PBE gives SrRuO3 (No. 74) an energy of formation of -1.81 eV per atom.
BLYP predicts that Li4Na2HgPb (No. 123) has an energy of formation of -0.32 eV per atom.
PET-OMAD-S+D3(BJ) (machine-learned potential) predicts that AlPS2Te2 (No. 5) has an energy of formation of -0.25 eV per atom.
optB88-vdW gives ScYGa2N4 (R3m) (remark: doubtful: it includes the strain energy of another functional's geometry) an energy of formation of -1.21 eV per atom.
r2SCAN gives Zr2N2O (No. 6) (remark: doubtful: it includes the strain energy of another functional's geometry) an energy of formation of -2.33 eV per atom.
MACE-MPA-0 (machine-learned potential) predicts that MgReSbBi (No. 139) has an energy of formation of 0.37 eV per atom.
PBEsol gives HfNbTi2O8 (No. 6) (remark: doubtful: it includes the strain energy of another functional's geometry) an energy of formation of -3.09 eV per atom.
r2SCAN predicts that Ta2VTiSi4 (No. 25) has an energy of formation of -0.32 eV per atom.
PBE gives Tb3Fe4Sn4 (Fmm2) an energy of formation of -0.24 eV per atom.
PET-OMAD-S (machine-learned potential) predicts that ordered Hg0.25Zn0.75Se (No. 156) has an energy of formation of -0.53 eV per atom.
PBE+D3(BJ) predicts that W2Mo2S7Se (No. 6) has an energy of formation of -0.93 eV per atom.
SevenNet-0 (machine-learned potential) gives Sn2BiTaO6 (I4/m) an energy of formation of -1.65 eV per atom.